Simulation summary

crystal; symmetry; system; experiment; theory; remark; result
triclinic GaPO2S2; P1; -; -; HSE06; -; "calculated max. energy gap near E_F 4.316 eV; calculated energy gap between occupied and unoccupied states 4.316 eV"
tetragonal AlGa2NP2; I-4m2; In atom occupying an Al lattice site, 1 out of 5; -; HISS; -; "calculated max. energy gap near E_F 1.821 eV; calculated energy gap between occupied and unoccupied states 1.821 eV"
orthorhombic Na2K3I5; Immm; -; -; HSE06; -; "calculated max. energy gap near E_F 4.665 eV; calculated energy gap between occupied and unoccupied states 4.665 eV"
monoclinic TiZr2Pb3O9; Cm; -; -; RS-DDH; -; "calculated max. energy gap near E_F 4.272 eV; calculated energy gap between occupied and unoccupied states 4.272 eV"
4H-SiC; -; -; band gap 3.26 eV (4H, indirect); HSE06; -; "calculated max. energy gap near E_F 3.147 eV; calculated energy gap between occupied and unoccupied states 3.147 eV"
rhombohedral InKCl3; R-3; Pb atom occupying an In lattice site (site 2 of 2), Pb doping level: 12.5%; -; LDA; -; "calculated max. energy gap near E_F 1.495 eV; calculated energy gap between occupied and unoccupied states 0.000 eV"
Zn3S2Se; Pm; Cd substituting for Zn (site 4 of 6), 1 in 12; -; r²SCAN; -; "calculated max. energy gap near E_F 2.154 eV; calculated energy gap between occupied and unoccupied states 2.154 eV"
trigonal Zn5CdS2Se4; P3m1; neutral S vacancy (next to 3 Cd and 1 Zn), 36-atom supercell; -; r²SCANh; -; "calculated max. energy gap near E_F 2.366 eV; calculated energy gap between occupied and unoccupied states 2.366 eV"
orthorhombic Al3Ga5Sb8; Amm2; neutral Ga vacancy (site 2 of 3), 32-atom supercell; -; LDA; -; "calculated max. energy gap near E_F 0.368 eV; calculated energy gap between occupied and unoccupied states 0.000 eV"
PtSSe; -; Br atom occupying a Se lattice site in a sheet, 1 out of 12; -; AM05; -; calculated max. energy gap near E_F 1.280 eV
orthorhombic VAgCs2S4; Fddd; Sn atom occupying a vanadium lattice site, 1 out of 4; -; HSE06; -; "calculated max. energy gap near E_F 2.126 eV; calculated energy gap between occupied and unoccupied states 0.078 eV; largest local magnetic moment (spin contribution) 0.147 μ_B"
tungstenite (WS2); P6_3/mmc; Se atom occupying a S lattice site, 1 out of 16; undoped WS2 (P63/mmc): band gap 1.35 eV (indirect, bulk); rVV10; -; "calculated max. energy gap near E_F 0.921 eV; calculated energy gap between occupied and unoccupied states 0.921 eV"
rhombohedral Au3K2CsSb2; R-3m; Rb atom occupying a Cs lattice site, 1 out of 4; -; DD-r²SCANH; -; "calculated max. energy gap near E_F 1.628 eV; calculated energy gap between occupied and unoccupied states 1.628 eV"
orthorhombic ScLa3O6; Cmc2_1; -; -; r²SCAN; -; "calculated max. energy gap near E_F 4.362 eV; calculated energy gap between occupied and unoccupied states 4.362 eV"
Tl2PtCl5Br; I4mm; -; -; DD-r²SCANH; -; "calculated max. energy gap near E_F 3.710 eV; calculated energy gap between occupied and unoccupied states 3.710 eV"
monoclinic ZnC4H2O4; C2/c; P atom occupying a C lattice site (next to 1 H), P doping level: 6.25%; -; HISS; doubtful; calculated max. energy gap near E_F 2.963 eV